Mg3Ag (Immm) by GGA-PBE => DOS within ~0.4 eV of EF 0.316 states/eV per atom, isotropically averaged Drude plasma energy 6.691 eV, ρ0λ averaged over transport directions 12.65 10⁻¹⁶ Ω m²
ordered Ta0.5Nb0.5W6 (Cmmm) by GGA-PBE (remark: doubtful: the average over energy may be far from the value at the Fermi level itself, and can even change the other way) => DOS within ~0.4 eV of EF 0.459 states/eV per atom
MoReS2Te2 (Imm2), N dopant on a S site (N_S) (next to 1 Mo and 2 Re), 25% N doping by LAK (remark: doubtful: the average over energy may be far from the value at the Fermi level itself, and can even change the other way) => DOS within ~0.4 eV of EF 0.436 states/eV per atom
HfZrBr3Cl3 (P31m), Se dopant on a Cl site (Se_Cl), 11.1% Se doping by rev-vdW-DF2 => DOS within ~0.4 eV of EF 0.162 states/eV per atom
cobalt aluminide (P2_13), neutral Co-on-Al antisite (Co_Al), 32 atoms/cell by GGA-PBE (remark: doubtful: the average over energy may be far from the value at the Fermi level itself, and can even change the other way) => DOS within ~0.4 eV of EF 0.870 states/eV per atom
HfNbCN (R3m), B dopant on a C site (B_C), substitution level 1/7 by GGA-PBEsol => DOS within ~0.4 eV of EF 0.314 states/eV per atom
WSiC2 (P6_3mc), Bi dopant on a Si site (Bi_Si), 25% Bi doping by GGA-PBE => DOS within ~0.4 eV of EF 0.341 states/eV per atom
C15 ZrV2 (Fd-3m), Co substituting for V, 1 in 16 by GGA-PBEsol => DOS within ~0.4 eV of EF 1.463 states/eV per atom
Hf2CSn MAX phase (P6_3/mmc), Pb dopant on a Sn site (Pb_Sn), 25% Pb doping by GGA-PBEsol => DOS within ~0.4 eV of EF 0.361 states/eV per atom
Cu5AuSn2 (Amm2) by r2SCAN+SOC => DOS within ~0.4 eV of EF 0.258 states/eV per atom
4H-silver, Pt substitutional (Pt_Ag) (site 2 of 2), 25% Pt doping by DFT-LDA => DOS within ~0.4 eV of EF 0.354 states/eV per atom
Zr2TiPtSi4 (Pm), Zn dopant on a Si site (Zn_Si) (next to 2 Si, 2 Ti and 3 Zr), 25% Zn doping by PBEsol+SOC => DOS within ~0.4 eV of EF 0.477 states/eV per atom
InGaSn4P2 (P-6m2) by GGA-PBE => DOS within ~0.4 eV of EF 0.457 states/eV per atom
WHfSTe3 (P3m1), In dopant on a Hf site (In_Hf), substitution level 1/4 by rev-vdW-DF2 => DOS within ~0.4 eV of EF 0.347 states/eV per atom
gold (Fm-3m) by BLYP (remark: doubtful: the k-mesh, or the interpolation on it, may be too coarse) => DOS within ~0.4 eV of EF 0.260 states/eV per atom
HfZrSe3Te (P3m1), neutral Hf monovacancy (V_Hf), 24 atoms/cell by r2SCAN+D3(BJ) => DOS within ~0.4 eV of EF 0.193 states/eV per atom
CuZn2GaSe4 (R3m), Al dopant on a Zn site (Al_Zn) (site 1 of 2), with 12.5% aluminum and +1% equibiaxial strain parallel to (0001) in the ordered crystal's frame by GGA-PBEsol (remark: doubtful: differences from other cells or methods may come from unequal k-meshes, smearings or other settings) => DOS within ~0.4 eV of EF 0.237 states/eV per atom
Ta2Mo2C3 (Cm) by GGA-PBE => DOS within ~0.4 eV of EF 0.490 states/eV per atom
VW2NbS8 (Pmm2), neutral vanadium-on-W antisite (site 2 of 2), 24 atoms/cell by PBE+D3(BJ) => DOS within ~0.4 eV of EF 0.429 states/eV per atom, DOS spin polarization near EF -10.81 %, total magnetic moment per cell 2.67 μB, max. atomic spin moment ms 0.697 μB
TiMoS2Te2 (P3m1), P substituting for S (next to 3 Mo), 1 in 8 by rev-vdW-DF2 => DOS within ~0.4 eV of EF 0.530 states/eV per atom
ZrSi2 (C2/c), Nb substituting for Zr, 1 in 10 by rev-vdW-DF2 => DOS within ~0.4 eV of EF 0.291 states/eV per atom
Si3CGe2 (P3m1), Ga dopant on a Si site (Ga_Si) (next to 3 C and 1 Ge), with 16.7% gallium and +2.25% equibiaxial strain parallel to (0001) in the ordered crystal's frame by GGA-PBEsol => DOS within ~0.4 eV of EF 0.203 states/eV per atom
C15 yttrium dialuminide, neutral Al monovacancy (V_Al), 24 atoms/cell by DFT-LDA => DOS within ~0.4 eV of EF 0.636 states/eV per atom
Hf2Ti2NbC5 (Imm2) by r²SCAN => DOS within ~0.4 eV of EF 0.198 states/eV per atom
Ti2TaNbCo12 (I4/mmm) by GGA-PBE => DOS within ~0.4 eV of EF 1.050 states/eV per atom, DOS spin polarization near EF -54.86 %, max. atomic spin moment ms 1.069 μB, ΔE_mix vs. P4/mmm TiNbCo6 and P4/mmm TiTaCo6 0.068 meV atom⁻¹
A15 Mo3Ga, neutral Ga-on-Mo antisite (Ga_Mo), 32 atoms/cell by GGA-PBE => DOS within ~0.4 eV of EF 0.519 states/eV per atom
ordered Sn0.375Si0.5Ge0.125 (R3) by r²SCAN => DOS within ~0.4 eV of EF 0.217 states/eV per atom, ΔE_mix vs. R3 Sn3Ge5 and R3 Sn3Si5 8.430 meV atom⁻¹
Hf3SSe4Te (P3m1), neutral Se monovacancy (V_Se) (site 2 of 4), 36 atoms/cell by GGA-PBE => DOS within ~0.4 eV of EF 0.282 states/eV per atom
ordered W0.5Mo0.5Te2 (P2_1/m), Se dopant on a Te site (Se_Te) (site 3 of 4), substitution level 1/16 by r2SCAN+rVV10 => DOS within ~0.4 eV of EF 0.286 states/eV per atom
Pa3Sb4 (I-43d), neutral Sb monovacancy (V_Sb), 28 atoms/cell by r²SCAN => DOS within ~0.4 eV of EF 2.481 states/eV per atom
PdNiGeSi (P21/m), neutral Ge vacancy, 32-atom cell by GGA-PBEsol => DOS within ~0.4 eV of EF 0.345 states/eV per atom
Ta2SiGe (Pmm2), neutral Ta vacancy (next to 4 Ge, 2 Si and 6 Ta), 32-atom cell by GGA-PBEsol => DOS within ~0.4 eV of EF 0.495 states/eV per atom